DFT results

silicon (100) surface, 2×1 dimer reconstruction, with one hydrogen atom on each dimer atom, reaction Si-H* + SiH4 → Si-SiH3* + H2, 1.18 nm² supercell; rev-vdW-DF2//r2SCAN+rVV10 (remark: r2SCAN+rVV10 missed its lab check on barriers); ΔE‡ (from the adsorbed state): 2.43 eV; ΔE_TS (vs. separated reactants): 2.23 eV
dimer-reconstructed (100) face of Si₀.₅Ge₀.₅ with OH bound to each dimer's silicon atom and H to its germanium partner, alternating sides along the row, etch step (*Ge)(*GeH)(*Si)Si(OH) + HF(g) → (*Ge)(*GeH)(*Si)SiF + H2O(g) (HF replacing OH), attack on the 1.66 Å bond of Si, initial distances to O, Si, Ge and Ge of 1.66, 2.36, 2.40 and 2.47 Å respectively, 1.22 nm² slab cell; HSE06-D3(BJ)//r2SCAN+rVV10 with a CCSD(T) cluster correction (remark: r2SCAN+rVV10 missed its lab check on barriers; one random arrangement of the alloy); intrinsic activation barrier (referenced to the adsorbed reactants): 1.30 eV; transition state energy E_TS referenced to the free reactants: 0.70 eV; reverse barrier from the adsorbed products: 1.36 eV
a-SiO₂ surface, F surface density 4.1 nm⁻², ligand transfer F* + Hacac → acac* + HF, which hands acac to a top Si atom (originally bonded to 3 O and 1 F), 1.45 nm² surface cell; r2SCAN+rVV10 (remark: this method missed its lab check on barriers; a higher saddle may lie on the way; one patch of a glass that a learned potential made); ΔE‡ relative to the adsorbed state: 1.06 eV; apparent activation barrier relative to the separated reactants: 0.37 eV; reverse barrier from the adsorbed products: 0.17 eV; largest cumulative energy rise from any state to a later one on the reaction and desorption pathway: 1.16 eV
pristine Ru(101̄0), reaction aniline → NHPh* + H* (by N-H scission), 0.92 nm² supercell; optB88-vdW//r2SCAN+rVV10 (remark: r2SCAN+rVV10 missed its lab check on barriers; its electronic state is in doubt; r2SCAN+rVV10's magnetism here may be an artefact); ΔE‡ (from the adsorbed state): 0.89 eV; ΔE_TS (vs. separated reactants): -1.72 eV
β-Si₃N₄(0001) with mixed OH/NH termination (6.0 and 6.0 groups per nm², respectively), reaction O-H* + Ru(chd)(CO)3 → O-Ru(CO)3(chd·H)* (Ru(chd)(CO)3 = tricarbonyl(1,3-cyclohexadiene)ruthenium), 1.50 nm² supercell; ωB97M-V//r2SCAN+rVV10 (remark: r2SCAN+rVV10 missed its lab check on barriers; a lower path may exist; the slab has a lower form); ΔE‡ (from the adsorbed state): 1.23 eV; ΔE_TS (vs. separated reactants): 0.51 eV
amorphous Al2O3 with 7.2 OH per nm², reaction C2H2N3* + H* → triazole at a full inhibitor layer of 1,2,4-triazole (bound by triazole + OH* → C2H2N3* + H2O; 2.7 per nm²), 1.11 nm² cell; ωB97M-V//r2SCAN+rVV10 (remark: r2SCAN+rVV10 missed its lab check on layers' densities and losses; one patch of a glass that a learned potential made; the slab has a lower form); E_a: 2.45 eV; reaction energy excluding product desorption: 1.04 eV; ΔE_r (gaseous product desorbed): 3.01 eV; reaction energy for desorption of the gaseous product: 1.96 eV
hydrogen-terminated germanium (111) with one Ge-H bond per top-layer atom, etch step (*Ge)SiI3 + HF(g) + H2O(g) → *GeH + H2O(g) + SiI3F(g) (HF breaking the last Si-Ge back bond, with H2O as the proton's relay), 1.25 nm² surface cell; HSE06-D3(BJ)//r2SCAN+rVV10 (remark: r2SCAN+rVV10 missed its lab check on barriers; a higher saddle may lie on the way; the saddle covers only part of the step); intrinsic activation barrier (referenced to the adsorbed reactants): 2.02 eV; transition state energy E_TS referenced to the free reactants: 1.23 eV; reverse barrier from the adsorbed products: 2.04 eV
otherwise clean Si(001)-2×1 with one C atom as the first atom's dimer partner, reaction H* + H* → H2(g) (recombinative desorption) at neighbouring atoms of two dimers in one row (Si-H and Si-H), 2.36 nm² surface cell; HSE06-D3(BJ)//r2SCAN+rVV10 (remark: r2SCAN+rVV10 missed its lab check on barriers); E_a: 2.14 eV; reverse barrier from the adsorbed products: 0.48 eV
bare TiN(100), reaction [C6H6N]* + Mo(NtBu)2(NMe2)2 → NMe2* + [C6H6N]Mo(NtBu)2(NMe2) (Mo(NtBu)2(NMe2)2 = bis(tert-butylimido)bis(dimethylamido)molybdenum) at a full inhibitor layer of aniline (bound by aniline → C6H6N* + ½ H2; 4.5 per nm²), 1.78 nm² cell; optB88-vdW//r2SCAN+rVV10 (remark: not checked against measurements; from a constrained structure, not a true saddle; its electronic state is in doubt); ΔE‡ (from the adsorbed state): 6.09 eV
amorphous TiO2 with 4.1 OH per nm², reaction Hf(OiPr)4 → Hf(OiPr)3* + OiPr* (Hf(OiPr)4 = tetraisopropoxohafnium), 1.46 nm² cell; HSE06-D3(BJ)//r2SCAN+rVV10 (remark: r2SCAN+rVV10 missed its lab check on barriers; a lower path may exist; one patch of a glass that a learned potential made); ΔE‡ (from the adsorbed state): 0.62 eV; ΔE_TS (vs. separated reactants): -2.37 eV
amorphous HfO2 with 6.7 OH per nm², reaction GeH4 → GeH3* + H*, 1.19 nm² cell; optB88-vdW//r2SCAN+rVV10 (remark: r2SCAN+rVV10 missed its lab check on barriers; one patch of a glass that a learned potential made); ΔE‡ (from the adsorbed state): 1.47 eV; ΔE_TS (vs. separated reactants): 1.03 eV